Simulation summary

crystal, space group, method, result
MgMnO₂(OH)₂, Fdd2, PBE, largest site-resolved magnetic moment 2.40 Bohr magnetons; magnetic polarization J 0.00 T; FM stabilisation energy against the most favourable competing order -50 meV per magnetic atom
KCuCoSe₂, Cccm, r²SCAN, largest site-resolved magnetic moment 2.19 Bohr magnetons; magnetic polarization J 0.00 T; FM stabilisation energy against the most favourable competing order -119 meV per magnetic atom
Tl-2201 (Tl2201), I4/mmm, r²SCAN, largest site-resolved magnetic moment 0.46 Bohr magnetons; magnetic polarization J 0.00 T; absolute value of the spin polarization at EF 0.0 %; FM stabilisation energy against the most favourable competing order -37 meV per magnetic atom
Na₆MnSe₄, P6₃mc, r²SCAN+rVV10, largest site-resolved magnetic moment 4.21 Bohr magnetons; magnetic polarization J 0.00 T; FM stabilisation energy against the most favourable competing order -1 meV per magnetic atom